DFT results

monoclinic Pd4Sn2Sr3 (C2/m) by r2SCAN -> average Bader volume per Sr atom 20.4 Å^3, average Bader volume per Pd atom 26.3 Å^3, average Bader volume per Sn atom 29.4 Å^3
triclinic As2K2SSe3 (P1) by r2SCAN+rVV10 -> average Bader volume per K atom 21.8 Å^3, average Bader volume per As atom 24.2 Å^3, average Bader volume per Se atom 36.9 Å^3, average Bader volume per S atom 34.7 Å^3
orthorhombic Pd3PtSn (Pnma) by r2SCAN -> average Bader volume per Pd atom 15.5 Å^3, average Bader volume per Pt atom 17.6 Å^3, average Bader volume per Sn atom 15.0 Å^3
tetragonal Ni3P4PdY2 (P-4m2) by r2SCAN -> average Bader volume per Y atom 14.2 Å^3, average Bader volume per Ni atom 12.0 Å^3, average Bader volume per Pd atom 16.6 Å^3, average Bader volume per P atom 16.8 Å^3
LiMnGeO4 (Imma) by r2SCAN+U -> average Bader volume per Li atom 3.2 Å^3, average Bader volume per Mn atom 8.0 Å^3, average Bader volume per Ge atom 6.2 Å^3, average Bader volume per O atom 13.4 Å^3
rhombohedral Sb4Ti3Zr (R3) by r2SCAN -> average Bader volume per Zr atom 15.7 Å^3, average Bader volume per Ti atom 12.6 Å^3, average Bader volume per Sb atom 27.6 Å^3
Ca12Zn6Al (Im-3) by r2SCAN -> average Bader volume per Ca atom 18.8 Å^3, average Bader volume per Zn atom 45.3 Å^3, average Bader volume per Al atom 71.2 Å^3
monoclinic Cu3Ga3Se2Te4 (Cc) by r2SCAN+rVV10 -> average Bader volume per Cu atom 16.3 Å^3, average Bader volume per Ga atom 17.0 Å^3, average Bader volume per Te atom 35.5 Å^3, average Bader volume per Se atom 29.4 Å^3
monoclinic As4CaLaY2 (P2/m) by r2SCAN+rVV10 -> average Bader volume per Ca atom 14.2 Å^3, average Bader volume per La atom 22.3 Å^3, average Bader volume per Y atom 15.8 Å^3, average Bader volume per As atom 35.4 Å^3
monoclinic AlCr2NaO8 (C2/m) by r2SCAN -> average Bader volume per Na atom 8.7 Å^3, average Bader volume per Al atom 3.2 Å^3, average Bader volume per Cr atom 7.2 Å^3, average Bader volume per O atom 15.8 Å^3
Ba4Cu3Ga (Pmm2) by r2SCAN -> average Bader volume per Ba atom 33.8 Å^3, average Bader volume per Cu atom 30.0 Å^3, average Bader volume per Ga atom 34.4 Å^3
hexagonal FeTe2Zr6 (P-62m) by r2SCAN -> average Bader volume per Zr atom 18.3 Å^3, average Bader volume per Fe atom 22.2 Å^3, average Bader volume per Te atom 30.1 Å^3
CsRb3K4Br8 (R-3m) by r2SCAN+rVV10 -> average Bader volume per Cs atom 38.9 Å^3, average Bader volume per Rb atom 29.8 Å^3, average Bader volume per K atom 22.4 Å^3, average Bader volume per Br atom 48.5 Å^3
orthorhombic I (Cmce) by r2SCAN+rVV10 -> average Bader volume per I atom 40.7 Å^3
tetragonal PtTaTi2 (P42/mmc) by r2SCAN -> average Bader volume per Ti atom 11.5 Å^3, average Bader volume per Ta atom 16.5 Å^3, average Bader volume per Pt atom 25.9 Å^3
triclinic IrPdSe6 (P-1) by r2SCAN+rVV10 -> average Bader volume per Pd atom 20.5 Å^3, average Bader volume per Ir atom 17.0 Å^3, average Bader volume per Se atom 24.6 Å^3
orthorhombic Nb6PdTa5 (Immm) by r2SCAN -> average Bader volume per Ta atom 18.5 Å^3, average Bader volume per Nb atom 16.7 Å^3, average Bader volume per Pd atom 20.3 Å^3
Zr2PdZn6 (P-3m1) by r2SCAN -> average Bader volume per Zr atom 16.1 Å^3, average Bader volume per Pd atom 19.4 Å^3, average Bader volume per Zn atom 15.4 Å^3
triclinic C10H8CoN6O4S2 (P-1) by r2SCAN+rVV10 -> average Bader volume per Co atom 8.8 Å^3, average Bader volume per C atom 10.1 Å^3, average Bader volume per O atom 13.7 Å^3, average Bader volume per N atom 12.0 Å^3, average Bader volume per H atom 4.9 Å^3, average Bader volume per S atom 30.0 Å^3
rhombohedral Cs2F12KSc3 (R-3m) by r2SCAN -> average Bader volume per Cs atom 40.1 Å^3, average Bader volume per K atom 19.6 Å^3, average Bader volume per Sc atom 8.1 Å^3, average Bader volume per F atom 17.3 Å^3
monoclinic BBiGa2O6 (C2/c) by r2SCAN -> average Bader volume per Bi atom 16.9 Å^3, average Bader volume per Ga atom 9.2 Å^3, average Bader volume per B atom 1.1 Å^3, average Bader volume per O atom 14.0 Å^3
tetragonal CrO7SbSr3 (I4mm) by r2SCAN+U -> average Bader volume per Sr atom 16.5 Å^3, average Bader volume per Cr atom 7.6 Å^3, average Bader volume per Sb atom 8.4 Å^3, average Bader volume per O atom 13.7 Å^3
triclinic C20H18CoN6O10 (P-1) by r2SCAN+rVV10 -> average Bader volume per Co atom 9.4 Å^3, average Bader volume per C atom 8.7 Å^3, average Bader volume per O atom 16.6 Å^3, average Bader volume per N atom 13.7 Å^3, average Bader volume per H atom 4.2 Å^3
orthorhombic Ni4Pt3Zn (Pmma) by r2SCAN -> average Bader volume per Ni atom 10.4 Å^3, average Bader volume per Pt atom 16.7 Å^3, average Bader volume per Zn atom 10.6 Å^3
rhombohedral Ac2CoO6Zn (R-3) by r2SCAN+U -> average Bader volume per Zn atom 7.7 Å^3, average Bader volume per Co atom 6.6 Å^3, average Bader volume per Ac atom 19.5 Å^3, average Bader volume per O atom 11.3 Å^3
monoclinic LaMgZn11 (C2/m) by r2SCAN -> average Bader volume per La atom 22.4 Å^3, average Bader volume per Mg atom 5.8 Å^3, average Bader volume per Zn atom 16.7 Å^3
tetragonal Rh4Sb3Sr2Zn (P-4m2) by r2SCAN -> average Bader volume per Sr atom 18.3 Å^3, average Bader volume per Rh atom 22.2 Å^3, average Bader volume per Zn atom 15.2 Å^3, average Bader volume per Sb atom 23.6 Å^3
orthorhombic Mo8Ta3W (Immm) by r2SCAN -> average Bader volume per Ta atom 15.1 Å^3, average Bader volume per W atom 17.6 Å^3, average Bader volume per Mo atom 16.4 Å^3
RaClF (P4/nmm) by r2SCAN+rVV10 -> average Bader volume per Ra atom 27.9 Å^3, average Bader volume per Cl atom 32.4 Å^3, average Bader volume per F atom 14.5 Å^3
tetragonal BO20P5Sr6 (I-4c2) by r2SCAN -> average Bader volume per Sr atom 17.4 Å^3, average Bader volume per B atom 1.1 Å^3, average Bader volume per P atom 2.8 Å^3, average Bader volume per O atom 16.2 Å^3
monoclinic Cl6GeTl4 (Cc) by r2SCAN+rVV10 -> average Bader volume per Tl atom 31.8 Å^3, average Bader volume per Ge atom 20.8 Å^3, average Bader volume per Cl atom 29.5 Å^3
cubic PdRhTiZn (F-43m) by r2SCAN -> average Bader volume per Ti atom 9.3 Å^3, average Bader volume per Rh atom 18.5 Å^3, average Bader volume per Pd atom 17.6 Å^3, average Bader volume per Zn atom 11.6 Å^3